Sn₂GeSi [I4̄2d], O interstitial defect; r2SCAN; volume that one added O atom takes up: 15.4 Å³; change of the cell's net moment with one O atom added: 0.00 μB